Ga2AlN3 in P63mc, Pb substituting for Ga (site 1 of 2), 1 in 12 by PET-OMat-S (machine-learned potential) → ΔE_sub 4.11 eV
CdI2-type MgBr2 in #164, V_Mg^{0}, under -0.5% of biaxial strain in the (0001) plane, 27-atom cell by PBE+D3(BJ) → calculated widest band gap in the vicinity of the Fermi level 4.271 eV, calculated electronic gap between occupied and empty levels 0.000 eV; vs expt.: undoped MgBr2 (P-3m1): band gap 8.2 eV
rhombohedral CdHgSSe in #160 by Stillinger-Weber (force field) → atomic volume 26.4 A^3/atom
trigonal Co2AlSi2 in #164, Ni_Al, 1 in 6 by PET-OMat-S (machine-learned potential) → ΔE_sub 0.94 eV
monoclinic Nb2P2SeS in #5 by SevenNet-0 (machine-learned potential) → formation energy referenced to the Immm phases of NbPSe and NbPS 13.89 meV atom⁻¹
orthorhombic In5N2P3 in #44 by PBEsol → minimum optical phonon frequency ω_min at the Γ point (imaginary modes negative) 51.38 cm-1
monoclinic TaGaAs in #5 by LDA (remark: doubtful: it includes the strain energy of another functional's geometry) → formation energy -0.27 eV atom⁻¹
NaBiF6 in Fm-3m by PBEsol → calculated minimum direct energy gap 2.898 eV
monoclinic HfVTe4 in #10, Bi_V, 1 in 4 by rev-vdW-DF2 → mean density of states in a window of roughly ±0.4 eV centred on EF 0.554 states/eV per atom, spin polarization near the Fermi level 48.60 %, total magnetization of the cell 3.218 μB, largest on-site spin moment 1.420 μB
trigonal CoNiAl(11-20) surface in #156, 6.5 Å film by PBE → mean density of states in a window of roughly ±0.2 eV centred on EF 1.067 states/eV per atom, spin polarization near the Fermi level -39.26 %, largest on-site spin moment 1.492 μB
PdAuSn2 in P-3m1, (11-20) surface, 6.4 Å film by PBE → average nearest-neighbour interatomic distance 2.730 Å, distance between the top and bottom atomic planes of the slab 4.123 Å, shortest interatomic distance d_min 2.670 Å
Ni23B6 in Fm-3m, neutral Ni vacancy (next to 4 Ni), 29-atom cell by r2SCAN → largest on-site spin moment 0.821 μB
wurtzite SiGe in P63mc by PET-OMAD-S (machine-learned potential) → isotropic shear modulus μ (Hill approximation) 47.14 GPa, Hill Young's modulus EH 117.4 GPa, second-order elastic constant C11 143.6 GPa, second-order elastic constant C12 50.17 GPa, second-order elastic constant C13 34.60 GPa, second-order elastic constant C33 166.8 GPa
monoclinic Ga4NAs3 in #8, Ge_As (site 2 of 3), 16.7% Ge by LDA → mean density of states in a window of roughly ±0.4 eV centred on EF 0.152 states/eV per atom
trigonal Ni2Ga3(0001) surface in #164, 4.9 Å film by PBEsol (remark: doubtful: it includes the strain energy of another functional's geometry) → specific surface energy 1.52 J m⁻²
tetragonal ZnS in #119, under -1.2% of biaxial strain in the (001) plane by PBE0@PBE → calculated widest band gap in the vicinity of the Fermi level 3.893 eV, calculated electronic gap between occupied and empty levels 3.893 eV; vs expt.: unstrained ZnS (zincblende, F-43m): band gap 3.68 eV (300 K)
trigonal Ti3MoAl2N2 in #156, V_N^{0} (next to 3 Mo and 3 Ti), 32-atom cell, from the pure elements by PET-OMat-S (machine-learned potential) → formation energy 2.58 eV
rhombohedral MgZn3Sn2Si2O12 in #146 by RPBE (remark: doubtful: it includes the strain energy of another functional's geometry) → formation energy -1.74 eV atom⁻¹
rhombohedral Hg5SSe2Te2(11-20) surface in #160, 6.6 Å film by PBE → CBM depth below vacuum 4.16 eV
trigonal LaLuO3(11-20) surface in #156, 7.5 Å film by PBE+D3(BJ) → CBM depth below vacuum 1.36 eV
InGa3Se4, Zn_In in a sheet, 1 in 4 by r2SCAN+rVV10 → total magnetization of the cell 1 μB, largest on-site spin moment 0.103 μB
tetragonal NaCuSe(100) surface in #129, 10.1 Å film by HSE06 → CBM depth below vacuum 3.08 eV
Hf2ZrS4Se2 in C2/m, sheet, 1 layer by PBE+D3(BJ) → IP 5.93 eV
HfSnSe4 in P-3m1, neutral Hf-on-Sn antisite, 24-atom cell, from the pure elements by PET-OMat-S+D3(BJ) (machine-learned potential) → formation energy -2.43 eV